Simulation summary

amorphous In-Ga-Zn oxide (In:Ga:Zn = 2:3:1), O vacancy (charge +1; the missing O was bonded to 2 In and 2 Ga; nearest metals Ga at 1.9 Å, In at 2.3 Å, Ga at 2.5 Å, In at 2.8 Å and In at 3.6 Å) by DFT-r2SCAN (remark: not checked against measurements; a learned potential made the glass; it may ionize in a larger cell; this form is never the stable one in HSE06) → In, Ga and H hyperfine-induced ESR width (SD of the full spectrum about its centre) 79.8 mT, overall ESR hyperfine broadening from In, Ga and H nuclei (standard deviation σ, single dominant nucleus excluded) 38.1 mT, unpaired-spin participation ratio relative to the cell size (about 170 atoms) 0.041
monoclinic P21/c ZrO2 with 6.25% cation-site Ga doping and 1.56% of O sites vacant for charge compensation, epitaxially strained to the (111) plane of the polar phase at +3% biaxial strain, in its own lowest-energy orientation, single Zr30Ga2O63 SQS by r²SCAN+rVV10 → mean net Bader charge of Ga 1.99 e, mean net Bader charge of Zr 2.68 e, mean net Bader charge of O -1.34 e
ZrCl4 on clean RuAl(110), undissociated, 1.00 molecules/nm² by r²SCAN+rVV10 (remark: this method missed its lab check) → electronic adsorption energy ΔE_ads, exothermic negative -2.91 eV
otherwise H-covered 4H-SiC(000-1), reaction SiH3* → SiH3(g) (desorption of a radical) at a surface C atom, a neighbouring C bears H, 0.98 nm² cell by HSE06-D3(BJ)//r²SCAN+rVV10 (remark: not checked against measurements) → desorption energy 4.24 eV